DFT results

CeAu2Si2 (space group I4/mmm) was studied in DFT (LDA), where its density of states within about 0.2 eV of the Fermi level equals 1.882 states/eV per atom, its spin polarisation near the Fermi level equals 74.51 % and its largest spin moment on one atom equals 0.574 μB. Measurements on it find an ordered moment of 1.29 μB (for Ce, neutron diffraction).
Sc₃Sb₂Se (space group No. 71) was studied in HSE12s+SOC, where its density of states within about 0.2 eV of the Fermi level equals 0.283 states/eV per atom.
KCl₂ (space group No. 225) was studied in OFR2, where its density of states within about 0.2 eV of the Fermi level equals 2.437 states/eV per atom and its mean Fermi velocity equals 1.712 10⁵ m/s.
Within DFT-r2SCAN, ScZr₅ (space group No. 8) is found to have a density of states within about 0.2 eV of the Fermi level of 0.721 states/eV per atom.
YCu₂Sn₂ (space group No. 129) was studied in r2SCAN+D3(BJ)-ATM, where its density of states within about 0.2 eV of the Fermi level equals 0.294 states/eV per atom.
Mg₄Sb₂N (space group No. 139) was studied in DFT-r2SCAN, where its density of states within about 0.2 eV of the Fermi level equals 0.395 states/eV per atom, its shear modulus (Hill average) equals 24.31 GPa, its Young's modulus (Hill average) equals 65.17 GPa, its elastic constant C11 equals 99.05 GPa, its elastic constant C12 equals 58.80 GPa and its elastic constant C13 equals 43.46 GPa.
CeFeGe₂ (space group No. 63) was studied in MS0, where its density of states within about 0.2 eV of the Fermi level equals 1.131 states/eV per atom.
Within DFT (LDA), PbGe9 (space group I-4m2) (+1% biaxial strain in the (100) plane) is found to have a density of states within about 0.2 eV of the Fermi level of 0.096 states/eV per atom.
Within vdW-DF-C09, Sc₂TiZnN (space group No. 123) is found to have a density of states within about 0.2 eV of the Fermi level of 0.496 states/eV per atom.
Within SOGGA, V4InAlC2 (space group P-6m2) is found to have a density of states within about 0.2 eV of the Fermi level of 0.583 states/eV per atom.
Within DFT-r2SCAN, YRu₃B₂ (space group No. 191) is found to have a density of states within about 0.2 eV of the Fermi level of 0.601 states/eV per atom.
Within LDA+SOC, LuZr8 (space group P6/mmm) is found to have a density of states within about 0.2 eV of the Fermi level of 0.798 states/eV per atom.
Ni₃In₂Te₂ (space group No. 12) ((100)-plane biaxial strain: +1.5%) was studied in DFT-r2SCAN, where its density of states within about 0.2 eV of the Fermi level equals 0.482 states/eV per atom, its energy relative to the unstrained cell equals 3.057 meV/atom and its mean in-plane stress, positive in tension equals 1.708 GPa.
Pt₂Cu₃Al₅ (space group No. 123) was studied in DFT-r2SCAN, where its density of states within about 0.2 eV of the Fermi level equals 0.247 states/eV per atom.
LaAg₄In (space group No. 65) was studied in DFT-r2SCAN, where its density of states within about 0.2 eV of the Fermi level equals 0.448 states/eV per atom.
Within AM05, Ba₂CuO₂ClBr (space group No. 107) is found to have a density of states within about 0.2 eV of the Fermi level of 0.148 states/eV per atom.
TaTiSe4 (space group P2/m) was studied in rev-vdW-DF2, where its density of states within about 0.2 eV of the Fermi level equals 0.478 states/eV per atom.
ZrMoCrN₃ (space group No. 44) was studied in AM05, where its density of states within about 0.2 eV of the Fermi level equals 0.604 states/eV per atom.
InGeP (space group No. 186) was studied in DFT (LDA), where its density of states within about 0.2 eV of the Fermi level equals 0.422 states/eV per atom.
Within LDA+SOC, Ti₂PSb (space group No. 194) (uniaxial strain ∥ [11-20]: +2%) is found to have a density of states within about 0.2 eV of the Fermi level of 0.349 states/eV per atom, an energy relative to the unstrained cell of 3.310 meV/atom and a uniaxial stress, positive in tension of 3.011 GPa.
Within DFT-r2SCAN, CVMo (space group P3m1) is found to have a density of states within about 0.2 eV of the Fermi level of 0.524 states/eV per atom.
Within DFT (LDA), VSe (space group P63/mmc) (-1.2% biaxial strain in the (10-10) plane) (remark: not the ground state) is found to have a density of states within about 0.2 eV of the Fermi level of 1.066 states/eV per atom, a mean Fermi velocity of 2.271 10⁵ m/s, a spin polarisation near the Fermi level of 62.41 % and a largest spin moment on one atom of 2.680 μB.
Cu₂Al₃ (space group No. 164) ((10-10)-plane biaxial strain: -1.6%) was studied in DFT-PBEsol, where its density of states within about 0.2 eV of the Fermi level equals 0.257 states/eV per atom, its energy relative to the unstrained cell equals 4.734 meV/atom and its mean in-plane stress, positive in tension equals -3.307 GPa.
CoAgCu₂ (space group No. 25) was studied in DFT-r2SCAN, where its density of states within about 0.2 eV of the Fermi level equals 0.423 states/eV per atom, its spin polarisation near the Fermi level equals -39.87 % and its largest spin moment on one atom equals 2.038 μB.